Calculated properties

monoclinic ZrO$_{2}$ (space group #14), selenium substitutional on oxygen, charge +3, spin 1/2, on the O site with 3 Zr at a mean 2.09 Å, about C1 symmetry, nucleus: Zr with 6 O at 2.03 to 2.33 Å and 1 Se at 2.98 Å, 2.98 Å from the atom with the most spin by HSE06 (remark: this charge is never the stable one; the isotropic part is numerically unsure by about 3 MHz; the isotropic part lacks core polarization) → zirconium-91 principal hyperfine coupling (smallest in magnitude) -2.10 MHz, intermediate-magnitude principal value of the ⁹¹Zr hyperfine tensor -2.99 MHz, zirconium-91 principal hyperfine coupling (largest in magnitude) -18.3 MHz
HfZrO$_{4}$ (space group #7), tantalum substitutional on hafnium paired with an yttrium substitutional on zirconium, polar orthorhombic phase, Hf and Zr in alternate (001) planes, charge +1, spin 1/2, about C1 symmetry, nucleus: Zr with 7 O at 1.98 to 2.32 Å, 3.1 Å from the atom with the most spin by HSE06 (remark: a lower, rearranged state exists; the isotropic part is numerically unsure by about 3 MHz; the isotropic part lacks core polarization) → zirconium-91 principal hyperfine coupling (smallest in magnitude) 2.56 MHz, intermediate-magnitude principal value of the ⁹¹Zr hyperfine tensor 3.32 MHz, zirconium-91 principal hyperfine coupling (largest in magnitude) 3.50 MHz